DFT results

| Formula | Symmetry | System | measured | Method | Remark | Result |
|---|---|---|---|---|---|---|
| Pb2ZrTiO6 | I4/m | +1.5% biaxial strain in the (001) plane | - | LDA | - | V/N 12.9 Å³ per atom |
| KCo2SbAs | I4mm | uniaxial [001] strain of -1.5% | - | LDA | - | average DOS within approximately ±0.2 eV of the Fermi level 0.441 states/eV per atom |
| NiBi4 | P4/nbm | - | - | GGA-PBEsol | - | electronic DOS g(EF) 0.469 states/eV per atom |
| Fe2Co5Ni | P4/mmm | - | - | GGA-PBE | - | calculated bandgap 0.00 eV |
| ordered MoS0.5Se1.5 | P-3m1 | 20% unlike-species pairs, P-3m1 ordering | - | GGA-PBE | doubtful: it includes the strain energy of another functional's geometry | formation energy -0.71 eV per atom |
| PtZn2 | Fm-3m | - | - | PET-MAD-S 1.6 (machine-learned potential) | - | V/N 17.4 Å³ per atom |
| B2 CoAl | - | - | - | GGA-PBEsol | without LO-TO splitting | highest optical phonon frequency at Γ 342 1/cm |
| Rb4CrPtF12 | R-3m | - | - | GGA-PBE | - | V/N 18.9 Å³ per atom |
| β-quartz SiO2 | - | - | - | GGA-PBEsol | doubtful | mh* (harmonic average over directions) 2.773 m_e |
| TaWN2 | Pmm2 | -3% biaxial strain in the (100) plane | - | PET-OMat-S (machine-learned potential) | - | V/N 10.3 Å³ per atom |
| Ag6Cl5I | Cmmm | - | - | PET-OMat-S (machine-learned potential) | - | V/N 23.3 Å³ per atom |
| PbF4 | I4/mmm | same cell size and shape as SnF4 | - | PBE+D3(BJ) | - | calculated Eg (direct) 2.104 eV |
| Li8SiO6 | P63cm | +1.5% shear strain between [11-20] and [1-100] | - | GGA-PBEsol | - | calculated bandgap 4.55 eV |
| NiZnInBi | P3m1 | +1% biaxial strain in the (0001) plane | - | GGA-PBEsol | - | average DOS within approximately ±0.2 eV of the Fermi level 0.398 states/eV per atom; Fermi-surface average of vF 8.098 10⁵ m/s; total energy per atom referenced to zero strain 1.666 meV atom⁻¹; direction-averaged in-plane stress σip (positive for tension) 1.443 GPa |
| L12 FeNi3 | - | under biaxial strain of +2% in the (001) plane, other dimensions fixed | - | EAM (force field) | - | total energy per atom referenced to zero strain 14.47 meV atom⁻¹; direction-averaged in-plane stress σip (positive for tension) 10.05 GPa |
| rock-salt TlCl | Fm-3m | - | TlCl (CsCl structure, Pm-3m): hole mass = 0.58 m_e (along parallel, polaron mass, X point) | GGA-PBE | - | mh* (harmonic average over directions) 0.525 m_e |